Calculated properties

At the HSE06 on r2SCAN geometries level, an O atom (bonded to 2 In, 1 Ga and 1 Zn; 2.68 Å from the defect) at interstitial H (charge -1; as H on metal; nearest metals Zn at 1.6 Å, Ga at 1.8 Å, Ga at 2.7 Å, In at 3.1 Å and Ga at 3.3 Å) in glassy InGaZnO4 (remark: such values missed their lab check; a learned potential made the glass; usually not the lowest form at this charge) shows an electric quadrupole coupling constant C_Q of the O-17 nucleus of -3.24 MHz.